Formula & Symmetry & Method & Result \\
\hline
Ba3Al10TiO20 & C2/m & r²SCAN & Ti a-axis RMS displacement at 298 K 0.073 Å; rms vibrational amplitude of Ti in the b direction at 298 K 0.065 Å; 298 K rms displacement ⟨u_c²⟩^(1/2) of titanium atoms 0.054 Å; O a-axis RMS displacement at 298 K 0.085 Å; rms vibrational amplitude of O in the b direction at 298 K 0.080 Å; 298 K rms displacement ⟨u_c²⟩^(1/2) of oxygen atoms 0.082 Å \\
Cu₂Al₂Se₃S & C2 & r²SCAN & Se a-axis RMS displacement at 298 K 0.096 Å; rms vibrational amplitude of Se in the b direction at 298 K 0.095 Å; 298 K rms displacement ⟨u_c²⟩^(1/2) of selenium atoms 0.093 Å; S a-axis RMS displacement at 298 K 0.090 Å; rms vibrational amplitude of S in the b direction at 298 K 0.094 Å; 298 K rms displacement ⟨u_c²⟩^(1/2) of sulfur atoms 0.095 Å \\
Ga₂CrSbO₈ & Cmmm & r2SCAN+U & Ga a-axis RMS displacement at 298 K 0.069 Å; rms vibrational amplitude of Ga in the b direction at 298 K 0.065 Å; 298 K rms displacement ⟨u_c²⟩^(1/2) of gallium atoms 0.054 Å; Cr a-axis RMS displacement at 298 K 0.060 Å; rms vibrational amplitude of Cr in the b direction at 298 K 0.059 Å; 298 K rms displacement ⟨u_c²⟩^(1/2) of chromium atoms 0.056 Å \\
Ba₃Ta₆Si₄O₂₆ & P6̄2m & r²SCAN & 298 K rms displacement ⟨u_c²⟩^(1/2) of barium atoms 0.086 Å; u_rms,⊥c(Ba, 298 K) 0.090 Å; 298 K rms displacement ⟨u_c²⟩^(1/2) of tantalum atoms 0.069 Å; u_rms,⊥c(Ta, 298 K) 0.058 Å; 298 K rms displacement ⟨u_c²⟩^(1/2) of silicon atoms 0.061 Å; u_rms,⊥c(Si, 298 K) 0.060 Å \\
barium dysprosium manganese oxide BaDy₂MnO₅ & Pnma & r2SCAN+U & Ba a-axis RMS displacement at 298 K 0.088 Å; rms vibrational amplitude of Ba in the b direction at 298 K 0.086 Å; 298 K rms displacement ⟨u_c²⟩^(1/2) of barium atoms 0.099 Å; Dy a-axis RMS displacement at 298 K 0.060 Å; rms vibrational amplitude of Dy in the b direction at 298 K 0.063 Å; 298 K rms displacement ⟨u_c²⟩^(1/2) of dysprosium atoms 0.064 Å \\
In3GeO6 & Cmc21 & r²SCAN & O a-axis RMS displacement at 298 K 0.097 Å; rms vibrational amplitude of O in the b direction at 298 K 0.096 Å; 298 K rms displacement ⟨u_c²⟩^(1/2) of oxygen atoms 0.094 Å \\
barium cobalt fluoride Ba₂CoF₆ & Cmce & r2SCAN+U & F a-axis RMS displacement at 298 K 0.122 Å; rms vibrational amplitude of F in the b direction at 298 K 0.117 Å; 298 K rms displacement ⟨u_c²⟩^(1/2) of fluorine atoms 0.114 Å \\
GeSb₂Se₄ & R3m & r2SCAN+rVV10 & 298 K rms displacement ⟨u_c²⟩^(1/2) of germanium atoms 0.122 Å; u_rms,⊥c(Ge, 298 K) 0.118 Å; 298 K rms displacement ⟨u_c²⟩^(1/2) of antimony atoms 0.151 Å; u_rms,⊥c(Sb, 298 K) 0.107 Å; 298 K rms displacement ⟨u_c²⟩^(1/2) of selenium atoms 0.118 Å; u_rms,⊥c(Se, 298 K) 0.107 Å \\
barium magnesium phosphide Ba₂MgP₂ & Ibam & r2SCAN+rVV10 & P a-axis RMS displacement at 298 K 0.122 Å; rms vibrational amplitude of P in the b direction at 298 K 0.107 Å; 298 K rms displacement ⟨u_c²⟩^(1/2) of phosphorus atoms 0.103 Å \\
gold aluminum telluride AuAlTe & C2/m & r2SCAN+rVV10 & Te a-axis RMS displacement at 298 K 0.109 Å; rms vibrational amplitude of Te in the b direction at 298 K 0.101 Å; 298 K rms displacement ⟨u_c²⟩^(1/2) of tellurium atoms 0.133 Å \\
LiSiB6 & Cmce & r²SCAN & Li a-axis RMS displacement at 298 K 0.190 Å; rms vibrational amplitude of Li in the b direction at 298 K 0.115 Å; 298 K rms displacement ⟨u_c²⟩^(1/2) of lithium atoms 0.085 Å; Si a-axis RMS displacement at 298 K 0.054 Å; rms vibrational amplitude of Si in the b direction at 298 K 0.054 Å; 298 K rms displacement ⟨u_c²⟩^(1/2) of silicon atoms 0.052 Å \\
La2Ag2O2TeSe & P4mm & r²SCAN & 298 K rms displacement ⟨u_c²⟩^(1/2) of silver atoms 0.142 Å; u_rms,⊥c(Ag, 298 K) 0.140 Å; 298 K rms displacement ⟨u_c²⟩^(1/2) of lanthanum atoms 0.088 Å; u_rms,⊥c(La, 298 K) 0.077 Å; 298 K rms displacement ⟨u_c²⟩^(1/2) of oxygen atoms 0.099 Å; u_rms,⊥c(O, 298 K) 0.083 Å \\
SrGe₂O₅ & Cmce & r²SCAN & Sr a-axis RMS displacement at 298 K 0.079 Å; rms vibrational amplitude of Sr in the b direction at 298 K 0.085 Å; 298 K rms displacement ⟨u_c²⟩^(1/2) of strontium atoms 0.107 Å; Ge a-axis RMS displacement at 298 K 0.058 Å; rms vibrational amplitude of Ge in the b direction at 298 K 0.059 Å; 298 K rms displacement ⟨u_c²⟩^(1/2) of germanium atoms 0.067 Å \\
K4HgSb2 & R-3m & r2SCAN+rVV10 & 298 K rms displacement ⟨u_c²⟩^(1/2) of potassium atoms 0.214 Å; u_rms,⊥c(K, 298 K) 0.182 Å; 298 K rms displacement ⟨u_c²⟩^(1/2) of mercury atoms 0.152 Å; u_rms,⊥c(Hg, 298 K) 0.178 Å; 298 K rms displacement ⟨u_c²⟩^(1/2) of antimony atoms 0.152 Å; u_rms,⊥c(Sb, 298 K) 0.173 Å \\
francium titanium oxide Fr₂Ti₂O₅ & C2/m & r2SCAN+U & Fr a-axis RMS displacement at 298 K 0.115 Å; rms vibrational amplitude of Fr in the b direction at 298 K 0.115 Å; 298 K rms displacement ⟨u_c²⟩^(1/2) of francium atoms 0.125 Å; Ti a-axis RMS displacement at 298 K 0.066 Å; rms vibrational amplitude of Ti in the b direction at 298 K 0.074 Å; 298 K rms displacement ⟨u_c²⟩^(1/2) of titanium atoms 0.089 Å \\
aluminum tantalate (AlTaO₄) & I4₁md & r²SCAN & 298 K rms displacement ⟨u_c²⟩^(1/2) of aluminum atoms 0.053 Å; u_rms,⊥c(Al, 298 K) 0.067 Å; 298 K rms displacement ⟨u_c²⟩^(1/2) of tantalum atoms 0.048 Å; u_rms,⊥c(Ta, 298 K) 0.060 Å; 298 K rms displacement ⟨u_c²⟩^(1/2) of oxygen atoms 0.062 Å; u_rms,⊥c(O, 298 K) 0.068 Å \\